Computed values

At the SCAN level, Ba6GeSnO2 (space group P4/mmm) (remark: doubtful: it includes the strain energy of another functional's geometry) shows an E_form of -1.5 eV atom⁻¹.